Calculated properties

Compound, Symmetry, Case, Theory, Remark, Result
S₂Te₄Zr₃, "P3m1, #156", "selenium incorporated on the sulfur sublattice (SeS) (site 1 of 2), Se doping level: 25%", rVV10, -, density of states within about 0.4 eV of the Fermi level 0.326 states/eV per atom
C₅HfTi₄, "I4/m, #87", -, r²SCAN+D3(BJ)+SOC, doubtful: it includes the strain energy of another functional's geometry, formation energy -1.05 eV per atom
AsSU(1 0 0) surface, "P4/nmm, #129", d_slab = 3.8 Å, PBEsol, -, net magnetic moment 0.33 μB per atom
CaGa₂GePd(1 0 0) surface, "I4mm, #107", d_slab = 4.1 Å, r2SCAN, -, mean distance to the nearest neighbour 2.580 Å; distance between the film's outermost nuclei 3.129 Å; shortest distance between two atoms 2.471 Å
Ca4Au5In, P4/mmm, "neutral In vacancy, 40-atom cell, from the pure elements", optPBE-vdW, doubtful: it includes the strain energy of another functional's geometry, formation energy 0.44 eV
Ir₂Rh(101̄1) surface, "P3̄m1, #164", d_slab = 11.0 Å, optB88-vdW, -, work function 5.56 eV
InGa3Al4P8, R3m, "neutral P vacancy (site 8 of 8), 48-atom cell", r²SCAN+rVV10, -, largest spin moment on one atom 0.119 μB
BC₄CuN₄, "P4̄3m, #215", "aluminum incorporated on the nitrogen sublattice (AlN), 1/16 substitution", DD-r²SCANH, -, theoretical widest gap near the Fermi level 4.165 eV; theoretical gap between filled and empty levels 4.165 eV; net spin moment of the cell 2 μB; largest spin moment on one atom 0.819 μB
Y4ZnAl3, P4/mmm, "(110) surface, 5.0 Å film", HSEsol, doubtful, density of states within about 0.2 eV of the Fermi level 0.591 states/eV per atom
HfPo(0 0 1) surface, "Fm3̄m, #225", d_slab = 8.9 Å, r²SCAN+SOC, -, work function 3.38 eV
NiPt₆Zn₂(0 1 0) surface, "Fmmm, #69", d_slab = 11.2 Å, HSE06, doubtful: it includes the strain energy of another functional's geometry, surface energy 1.19 J/m²
AsTeY(0 0 1) surface, "Pnma, #62", d_slab = 6.0 Å, LDA, -, work function 4.55 eV
Ca3Mg2Ag, P4/mmm, -, r²SCAN+D3(BJ), -, theoretical band gap 0.00 eV
CrH₆K₃(1 1 0) surface, "Fm3̄m, #225", d_slab = 8.9 Å, PBEsol, -, net magnetic moment 0.30 μB per atom
Se₄Sr₅Te(1 0 0) surface, "I4/m, #87", d_slab = 9.9 Å, HSE06, -, electron affinity 1.94 eV
C₇Si₄Ti₃, "R3m, #160", "aluminum incorporated on the silicon sublattice (AlSi) (site 4 of 4), Al doping level: 8.33%", r²SCAN+D3(BJ), -, theoretical widest gap near the Fermi level 0.891 eV; theoretical gap between filled and empty levels 0.000 eV